DFT results

HISS predicts that S on C's site next to a vacancy of C in 4H-SiC in P63mc (on the hexagonal site of C and the quasi-cubic site of C, net spin 0 μB at charge +2 and 1 μB at charge +1) (remark: such values missed their lab check) has a Franck–Condon relaxation energy in charge state +2 after a vertical transition from charge state +1 of 0.75 eV, a Huang–Rhys factor S for relaxation in charge state +2 from the geometry of charge state +1 of 25, an effective phonon energy at charge +2, +2/+1 configuration coordinate of 27 meV, a Franck–Condon relaxation energy in charge state +1 after a vertical transition from charge state +2 of 0.88 eV, a Huang–Rhys factor S for relaxation in charge state +1 from the geometry of charge state +2 of 25 and an effective phonon energy at charge +1, +2/+1 configuration coordinate of 33 meV.

r2SCAN predicts that C on Al's site in wurtzite AlN in P63mc (net spin 0 μB at charge -1 and 1 μB at charge -2, in a metastable form at charge -1) (remark: it has rearranged away from the named sites; one charge is never the lowest (negative U); such values missed their lab check) has a Franck–Condon relaxation energy in charge state -1 after a vertical transition from charge state -2 of 1.50 eV.

HSE06 predicts that N on O's site in HfO2 in Pca21 (on the O site with 3 Hf neighbours at a mean 2.10 Å, net spin 0 μB at charge +1 and 1 μB at charge 0) (remark: a lower electronic state was found; such values missed their lab check) has a Franck–Condon relaxation energy in charge state +1 after a vertical transition from charge state 0 of 2.13 eV and a Franck–Condon relaxation energy in charge state 0 after a vertical transition from charge state +1 of 4.20 eV.

r2SCAN gives a C dopant on an O site (CO) in alpha-Al2O3 in R-3c (net spin 0 μB at charge +6 and 1 μB at charge +5, in a metastable form at charge +6) (remark: it has rearranged away from the named sites; one charge is never the lowest (negative U); the same atoms are lower as another defect; an unsure charge correction; such values missed their lab check) a Franck–Condon relaxation energy in charge state +6 after a vertical transition from charge state +5 of 2.02 eV, a Huang–Rhys factor S for relaxation in charge state +6 from the geometry of charge state +5 of 29, an effective phonon energy at charge +6, +6/+5 configuration coordinate of 64 meV, a Franck–Condon relaxation energy in charge state +5 after a vertical transition from charge state +6 of 2.45 eV, a Huang–Rhys factor S for relaxation in charge state +5 from the geometry of charge state +6 of 32 and an effective phonon energy at charge +5, +6/+5 configuration coordinate of 72 meV.

DD-r²SCAN predicts that a Ti dopant on a Ge site (TiGe) in α-quartz GeO2 in P3_121 (net spin 1 μB at charge +1 and 0 μB at charge 0) (remark: the same atoms are lower as another defect; such values missed their lab check) has a Franck–Condon relaxation energy in charge state +1 after a vertical transition from charge state 0 of 1.34 eV, a Huang–Rhys factor S for relaxation in charge state +1 from the geometry of charge state 0 of 35, an effective phonon energy at charge +1, +1/0 configuration coordinate of 34 meV, a Franck–Condon relaxation energy in charge state 0 after a vertical transition from charge state +1 of 1.63 eV, a Huang–Rhys factor S for relaxation in charge state 0 from the geometry of charge state +1 of 33 and an effective phonon energy at charge 0, +1/0 configuration coordinate of 44 meV.